When the etch step (*NH)SiF3 + H2O(g) → *NH2 + SiF3(OH)(g) (H2O breaking the last Si-N back bond) on single-silanol-terminated (101) surface of α-cristobalite SiO2 with a hydroxyl density of 4.9 nm⁻² (simulation box with 1.63 nm² in-plane area) is calculated with RPBE//r²SCAN+rVV10 (remark: not checked against measurements), the adsorption energy E_ads before reaction (negative = exothermic) is -0.49 eV, the ΔE (separated reactants → separated products) is -0.43 eV, the energy of reaction for the most favourable site examined, with reactants and products at infinite separation is -0.50 eV and the energy change on forming the adsorbed products from the separated reactants is -0.90 eV.
When the etch step (*Si)2(*SiF)SiF + CF2(g) → (*Si)2SiF-CF2-*SiF (CF2 inserting into the Si-Si dimer bond) on silicon (100) surface in the 2×1 reconstruction with one fluorine atom at each end of every dimer (simulation box with 1.18 nm² in-plane area) is calculated with RPBE//r²SCAN+rVV10 (remark: not checked against measurements), the adsorption energy E_ads before reaction (negative = exothermic) is 0.13 eV and the ΔE (separated reactants → product) is -1.79 eV.
When the etch step (*Ge)2(*GeCl)SiCl + HCl(g) → (*Ge)(*GeCl)SiCl2 + *GeH (HCl breaking the Si-Ge back bond) on Cl-terminated Si0.5Ge0.5(100)-(2×1) with one Cl per dimer atom (site: Si, initial bonds: Cl 2.04 Å, Ge 2.38 Å, Ge 2.39 Å, Ge 2.46 Å, bond broken: 2.38 Å, cell area: 1.22 nm²) is calculated with rev-vdW-DF2//r²SCAN+rVV10 (remark: not checked against measurements; one random arrangement of the alloy), the adsorption energy E_ads before reaction (negative = exothermic) is -0.16 eV, the ΔE (separated reactants → product) is 0.29 eV and the reaction energy at the most favourable site found (product relative to separated reactants) is 0.05 eV.
When the ligand transfer O* + Hacac → O-H* + acac*, which hands acac to a top Hf atom (originally bonded to 6 O) on bare m-HfO2(-111) surface (periodic surface cell, 1.31 nm² in area) is calculated with HSE06-D3(BJ)//r²SCAN+rVV10 (remark: not checked against measurements), the E_ads before reaction (negative = bound) is -1.73 eV, the ΔE_rxn (separated reactants → product) is -2.63 eV and the reaction energy (from the separated reactants to the product, in the surface's lowest form found) is -2.82 eV.
When the reaction O-H* + Ti(OiPr)4 → O-Ti(OiPr)3* + iPrOH (first ligand exchange) on Ge(100)-(2×1), with one OH and one H on each dimer, and every OH on the same side of the row (1.28 nm² cell) is calculated with ωB97M-V//r²SCAN+rVV10 (remark: not checked against measurements), the E_ads before reaction (negative = bound) is -1.35 eV, the ΔE_rxn from the separated reactants to the separated products is -0.90 eV, the energy of reaction from isolated reactants to isolated products, at the best site identified is -0.97 eV, the pre-desorption reaction energy, from separated reactants to adsorbed products is -1.45 eV and the energy required to desorb the gaseous product is 0.55 eV.
We ran RPBE//r²SCAN+rVV10 on the etch step *GaCl + Cl2(g) → *GaCl-Cl + Cl (on 1 N) (Cl2 splitting its Cl-Cl bond; once the site has reacted with 1 Cl2) on bare GaN(10-10) (0.99 nm² cell) (remark: not checked against measurements) and found that its E_ads before reaction (negative = bound) is -0.23 eV.